Crystal  Symmetry  Case  Functional  Remark  Result
clean W(110) surface  -  reaction Mo(C6H6)2 → C12H11Mo* + H* (by C-H scission) at a full inhibitor layer of (dimethylamino)trimethylsilane (bound by SiMe3(NMe2) → SiC5H14N* + ½ H2; 2.0 per nm²), less one molecule per cell,, 1.48 nm² cell, gas at 10 Pa  transition-state theory on r2SCAN+rVV10  not checked against measurements; a structure isn't fully relaxed; assumes that the H is carried off; with estimated vibrations  common logarithm of the net per-site reaction rate in s⁻¹ at 150 °C, competition from other reactions ignored 4.2; common logarithm of the net per-site reaction rate in s⁻¹ at 250 °C, competition from other reactions ignored 4.2; common logarithm of the net per-site reaction rate in s⁻¹ at 350 °C, competition from other reactions ignored 4.1
gas-phase dissociation Si2H6⁻ → SiH3⁻ + SiH3  -  -  ωB97M-V//ωB97X-D3(BJ)  not checked against measurements; the ion is at best metastable  fragmentation energy at 0 K 1.29 eV
non-crystalline SiO2 bearing 4.1 fluorine atoms per nm²  -  etch step (*O)2SiF2 + FNO(g) → (*O)SiF3 + *ONO (FNO breaking the Si-O back bond), at the Si that starts bonded to F at 1.56, F at 1.58, O at 1.60 and O at 1.61 Å, whose 1.61 Å bond breaks, 1.45 nm² cell  HSE06-D3(BJ)//r2SCAN+rVV10  one edge is a state of the slab's back; one patch of a glass that a learned potential made; one site of one small amorphous model; the surface is metastable, as it has a lower form  calculated E_gap (thin slab, incl. surface states, before reaction) 7.63 eV; E_HOMO (slab, before reaction, vs. vacuum) -9.82 eV; vacuum-referenced lowest unoccupied eigenvalue of the slab prior to the step -2.19 eV; calculated bandgap of the thin slab with surface states in the adsorbed-product configuration 4.89 eV
OH/NH-covered β-Si3N4(0001), with 6.0 OH nm⁻² and 6.0 NH nm⁻²  -  HfI4 adsorbed, 1.50 nm² cell  rev-vdW-DF2//r2SCAN+rVV10  not checked against measurements; includes a surface proton's move; the slab has a lower form  ΔE_ads for the molecularly adsorbed state (negative = stable) -1.29 eV
gas-phase reaction Pb(OEt)2 → PbH(OEt) + MeCHO  -  -  CCSD(T)//PBE0-D3(BJ)  not checked against measurements; the saddle lies below the separated products  Δ‡H at 298 K (one step) 109.8 kJ mol⁻¹
clean Ru(0001) surface  -  trimethoxy(propyl)silane adsorbed, 1.01 nm² cell, gas at 10 Pa  transition-state theory on r2SCAN+rVV10  -  base-10 logarithm of the equilibrium fractional coverage of the intact adsorbate at 250 °C, without reactions 0.0
an isolated pair of neutral Sr and Bi atoms  -  lowest electronic state found, head-on collision, by centre-of-mass energy  scalar-relativistic ωB97M-V  not checked against measurements  r_min at 300 eV 0.997 Å; r_min at 1000 eV 0.738 Å; r_min at 3000 eV 0.534 Å
Cs  #225  -  r²SCAN  -  lattice parameter along the a axis 7.923 Å
amorphous InGaZnO4 of low density (5.24 g/cm³)  -  O atom (bonded to 3 In; 3.49 Å from the defect) at interstitial H (charge -1; as H on metal; nearest metals Ga at 1.6 Å, Ga at 2.5 Å, In at 2.7 Å, Ga at 3.2 Å and Ga at 3.8 Å)  r²SCAN  not checked against measurements; a learned potential made the glass; usually not the lowest form at this charge; without the cell's charged background, about 0.2 eV higher per unit of positive charge; with the core hole its sign may differ  initial-state ΔBE(O 1s) vs. the O mean in the defect-free film 0.10 eV; initial-state contribution to the O 1s binding energy shift, referenced to the same atom with no defect present -0.03 eV
gas-phase reaction [CdCl2]2 → 2 CdCl2  -  -  PBE0-D3(BJ)  not checked against measurements  enthalpy of dissociation at 298 K 88.6 kJ mol⁻¹; reaction entropy ΔS_r (298 K, 1 bar) 129 J/(mol K)
Ni_i in amorphous CaMgSi2O6  -  mean over cells' lowest sites  r²SCAN  not checked against measurements; a learned potential made the glass; charge or spin leaves the guest in some cells; inside a band  (3+/2+) defect level above the top of the valence band -0.54 eV
In-Zn-O in the amorphous phase (In:Zn at. ratio 1:1)  -  O atom (neighbours Zn at 2.08 Å (which has 4 O), In at 2.11 Å (5 O), In at 2.23 Å (6 O), In at 2.25 Å (5 O)), defect-free, quenched sample 2, 1 eV broadening, energy scale calibrated to ZnO's measured peak  LAK with a full core hole on r2SCAN geometries  such values missed their lab check; a learned potential made the glass  O K-edge absorption onset at a cross section of 0.25 Mb 531.35 eV; intensity-weighted mean energy of the O K-edge absorption (528–548 eV) 538.19 eV; energy of the 1st of 4 peaks in the oxygen K-edge X-ray absorption spectrum 532.6 eV; hν at the 2nd of 4 O K-edge absorption maxima 534.0 eV; O K-edge XAS peak energy E_peak (3rd of 4) 537.2 eV; O K-edge XAS peak position (4th of 4 peaks) 542.8 eV
intermediate formed during Ga–As scission of the GaAs model cluster Ga(OH)2(H2O)-AsH2 by aqueous HCl  -  3 further explicit waters, etchant at 1 mol/L, its parts already together, direct path with no adduct; at this point: with the bond whole and no new group other than water on the metal  B3LYP-D4/C-PCM  -  distance between the central Ga and the leaving As 2.468 Å
amorphous Al2O3 with 7.2 OH/nm²  -  reaction O-[C3H9Si]* + MoCl5 → O-MoCl4* + [C3H9Si]Cl at a full inhibitor layer of (dimethylamino)trimethylsilane (bound by SiMe3(NMe2) + H* → SiC3H9* + C2H7N; 2.7 per nm²), less one molecule per cell,, 1.11 nm² cell  r2SCAN+rVV10  one patch of a glass that a learned potential made; the slab has a lower form  Bader net atomic charge of the reacting O at the saddle point -1.30 e; Bader net atomic charge of the reacting Si at the saddle point 2.88 e; Bader net atomic charge of the reacting Mo at the saddle point 2.21 e; Bader net atomic charge of the reacting Cl at the saddle point -0.60 e
non-crystalline In–Ga–Zn oxide with [In]:[Ga]:[Zn] = 1:3:2  -  O atom (bonded to 1 Ga and 2 Zn; 2.67 Å from the defect) at an O vacancy holding one H (charge +1; as H on metal; the missing O was bonded to 1 In and 3 Ga; nearest metals Ga at 1.6 Å, Ga at 2.3 Å, In at 2.4 Å, Ga at 2.5 Å and Ga at 3.1 Å)  r²SCAN  such values missed their lab check; a learned potential made the glass; the sign means little, as η is near 1  ¹⁷O quadrupole coupling C_Q (eQV_zz/h) -4.17 MHz; electric field gradient asymmetry parameter 0.90
beta-Ga2O3  -  vacant Ga site, on the Ga site with 4 O neighbours at a mean 1.84 Å, net spin 1 μB at charge -2 and 0 μB at charge -3, in a metastable form at charge -3  HISS  one charge is never the lowest (negative U); an unsure charge correction; the host also self-traps holes; such values missed their lab check  emission linewidth at 0 K for hole capture by the -3 charge state 0.60 eV
wurtzite ZnO  #186  Mn substituting for Zn, charge +2, spin 3/2, about Cs symmetry, nucleus: Zn with 4 O at 1.93 to 2.15 Å, 3.27 Å from the atom with the most spin  r2SCAN on HSE06 geometries  the isotropic part lacks core polarization  ⁶⁷Zn isotropic hyperfine interaction A_iso 1.94 MHz; axial hyperfine parameter b(⁶⁷Zn) (where A∥ = a + 2b) 0.21 MHz
the (11-22)[1-100] symmetric tilt grain boundary in hcp Re  -  -  r²SCAN  not checked against measurements  work of separation W_sep to relaxed, clean crystal surfaces 6.84 J/m²; ideal brittle fracture energy of the perfect lattice on the GB planes 7.42 J/m²
clean Mo(110) surface  -  reaction MoOCl4 → MoOCl3* + Cl* at a full inhibitor layer of aniline (bound by aniline → C6H6N* + ½ H2; 2.6 per nm²), less one molecule per cell,, 1.54 nm² cell, gas at 10 Pa  transition-state theory on r2SCAN+rVV10  not checked against measurements; the product can fall back, so it assumes a further step that takes 1 s; with estimated vibrations  common logarithm of the net per-site reaction rate in s⁻¹ at 250 °C, competition from other reactions ignored 2.9; common logarithm of the net per-site reaction rate in s⁻¹ at 400 °C, competition from other reactions ignored 2.3; common logarithm of the net per-site reaction rate in s⁻¹ at 550 °C, competition from other reactions ignored 1.9
an adlayer of atomic N on Sc/Si-terminated ScSi(010) (axes c < a < b)  -  1.16 nm² cell  harmonic free energies on rev-vdW-DF2  not checked against measurements; rough, and ignores reactions; a lower bound, as no denser layer was counted  thermodynamic equilibrium coverage (T = 200 °C, p = 10 Pa N2) 15.5 per nm²; thermodynamic equilibrium coverage (T = 300 °C, p = 10 Pa N2) 15.5 per nm²; thermodynamic equilibrium coverage (T = 400 °C, p = 10 Pa N2) 15.5 per nm²
non-crystalline In–Ga–Zn oxide with [In]:[Ga]:[Zn] = 2:2:1  -  Ga atom (bonded to 4 O; 3.11 Å from the defect) at interstitial H (charge +1; as a hydroxyl; nearest metals In at 2.6 Å, In at 2.8 Å, In at 2.9 Å, In at 3.0 Å and Ga at 3.1 Å)  LAK on r2SCAN geometries  such values missed their lab check; a learned potential made the glass; the sign means little, as η is near 1  C_Q (e²qQ/h) of ⁷¹Ga -10.5 MHz
a free-standing (001) film of 8 cation layers cut from polar orthorhombic (Pca21) Hf0.5Zr0.5O2  -  polar axis c, Hf and Zr in alternate planes, with 1 × (F⁻ added on the positive face and O replaced by F on the negative face) per 26 Å² cell  r2SCAN+rVV10  not checked against measurements  Δd_1,2/d_bulk (cation layers counted from the positive-polarization face) -5.4 %; Δd_2,3/d_bulk (cation layers counted from the positive-polarization face) -0.8 %; Δd_3,4/d_bulk (cation layers counted from the positive-polarization face) -0.5 %; Δd_4,5/d_bulk (cation layers counted from the positive-polarization face) -0.1 %; Δd_5,6/d_bulk (cation layers counted from the positive-polarization face) -0.2 %; Δd_6,7/d_bulk (cation layers counted from the positive-polarization face) 0.5 %
diamond cubic Si  -  Fe interstitial defect, charge 0, spin 1, about Td symmetry, nucleus: Si with 4 Si at 2.36 Å, 6.09 Å from the atom with the most spin, mean of 24 alike  HSE06  -  Voronoi spin population of the atom -0.002 electrons
gas-phase dissociation Mo(NMe2) → Mo + NMe2  -  -  ωB97M-V//ωB97X-D3(BJ)  not checked against measurements  dissociation energy at 0 K 2.18 eV
wurtzite GaN with 16.7% La on the cation sublattice  -  (0001) film at -2% biaxial strain, one quasi-random Ga40La8N48 cell, lowest unconstrained path found for polarization reversal in 48 formula units  LDA  not checked against measurements  ΔE_sw (switching barrier) 70.9 meV per formula unit
tetragonal (P42/nmc) Hf0.5Zr0.5O2 with Al on 6.25% of the cation sites, compensating vacancies on 1.56% of the O sites and uncompensated vacancies on 3.12% of the O sites  -  stress-free, one quasi-random Hf15Zr15Al2O61 cell  r2SCAN+rVV10  -  ECN(Al) 4.0; mean bond distance of Al to its bonded neighbours 1.822 Å; ECN(Hf) 6.4; mean bond distance of Hf to its bonded neighbours 2.125 Å; ECN(Zr) 6.2; mean bond distance of Zr to its bonded neighbours 2.150 Å
F_O in amorphous In-Ga-Zn-O (In:Ga:Zn = 5:1:6)  -  mean over sites, Fermi level at the conduction band minimum, against ½F2 and ½O2  HSE06 (relaxed in HSE06)  a learned potential made the glass; not checked against measurements; some sites trap no further electrons; some of its traps are shallow in r2SCAN, and may ionise in a larger cell  E_f (q = -1) 0.52 eV
Si3N4 on polar GaN surfaces  -  N atom (bonded to 2 Si at 1.74 to 1.78 Å and 1 Ga at 1.83 Å; 3.0 Å from the defect's centre; 1.1 Å into the amorphous Si3N4 from the interface at the Ga face (0001) of GaN) at an N vacancy (charge +3; 1.4 Å into the GaN from the interface at the Ga face (0001) of GaN) in a stack  HSE06  one small model of the interface  ground-state IAO charge of N -1.02 e
P substituting for Ni at the Σ5 (210)[001] symmetric tilt grain boundary in CsCl-type NiAl  -  most stable site, one solute atom per 0.73 nm²  r²SCAN  -  shortest P–Ni interatomic distance involving the solute 2.18 Å; shortest P–Al interatomic distance involving the solute 2.46 Å; Bader charge of solute P -1.66 e; P solute Voronoi volume 12.4 Å^3
added oxygen atom in amorphous Ta75Si25  -  mean over cells, no tunneling  RPBE + harmonic transition-state theory on rescaled r2SCAN geometries and vibrations  not checked against measurements; the glass itself settled at a site, which makes this unsure; for H in metallic glasses such barriers are mostly above the measured ones; a learned potential made the glass; may be off by several orders of magnitude  log₁₀(D/m² s⁻¹) at 25 °C -37.1; log₁₀(D/m² s⁻¹) at 100 °C -31.0; log₁₀(D/m² s⁻¹) at 400 °C -20.1
the gas-phase reaction Al(iBu)3 + NH3 → Al(iBu)2(NH2) + isobutane  -  -  transition-state theory on PBE0-D3(BJ)  not checked against measurements; the barrier from the reactants' complex may be much higher  log10 of the pseudo-first-order rate constant in s⁻¹ at 100 Pa of co-reactant and 200 °C 1.5; log10 of the pseudo-first-order rate constant in s⁻¹ at 100 Pa of co-reactant and 300 °C 1.7; log10 of the pseudo-first-order rate constant in s⁻¹ at 100 Pa of co-reactant and 400 °C 1.9
dissociative electron attachment to gas-phase ZnClBr yielding Cl⁻ and ZnBr  -  -  r2SCAN-D4//ωB97X-D3(BJ)  not checked against measurements  thermochemical threshold at 0 K 0.76 eV